Calculated properties

Calculations on Mg on Al's site next to Zn on Al's site in α-Al2O3 (R-3c) (charge -1, spin 1/2, about C1 symmetry, nucleus: Al with 6 O at 1.86 to 1.97 Å, 1.86 Å from the atom with the most spin) with PBEsol on HSE06 geometries (remark: HSE06, which gave the structure, may spread the hole too far) yield a ²⁷Al C$_Q$ of -1.16 MHz and a spin density integrated over the atom's Voronoi cell of -0.002 electrons.
With PBEsol on HSE06 geometries, we obtain for Hf on Al's site next to Zn on Al's site in wurtzite AlN (P63mc) (charge +1, spin 1/2, about Cs symmetry, nucleus: Al with 4 N at 1.87 to 1.90 Å, 1.9 Å from the atom with the most spin, mean of 2 alike) a ²⁷Al C$_Q$ of 4.23 MHz and a spin density integrated over the atom's Voronoi cell of 0.000 electrons.